{"formula": "Au", "case": "point defect In_Au, In doping level: 3.7%", "xc": "PBEsol", "remark": "doubtful: the k-mesh, or the interpolation on it, may be too coarse", "density of states within about 0.4 eV of the Fermi level [states/eV per atom]": 0.319}
{"formula": "t-ZrO2", "case": "(100) slab, thickness t = 10.8 Å", "xc": "PW91", "electron affinity [eV]": 2.3, "lab value": "ZrO2 (phase not stated): electron affinity 2.5 eV"}